Calculated properties

Within DFT (PBEsol), neutral interstitial H in BaCaO8Ru2 (R-3) (36-site supercell, all Δμ = 0 relative to the elemental phases) (remark: doubtful) is found to have a defect formation energy of -1.3 eV.

A neutral Ti-on-Ta antisite defect (site 1 of 2) in C3NbTa2Ti (R3m) (28-site supercell, all Δμ = 0 relative to the elemental phases) was studied in BLYP (remark: doubtful: it includes the strain energy of another functional's geometry), where its defect formation energy equals -0.8 eV.

A neutral Li-on-Zn antisite defect (3-fold site) in BLiO3Zn (P-1) (48-site supercell, all Δμ = 0 relative to the elemental phases) was studied in DFT (PBEsol), where its defect formation energy equals 0.5 eV.

A neutral missing Te atom (site 4 of 5) in InSb3SeTe5 (R3m) (40-site supercell, all Δμ = 0 relative to the elemental phases) was studied in rev-vdW-DF2 (remark: doubtful: it includes the strain energy of another functional's geometry), where its defect formation energy equals 1.2 eV.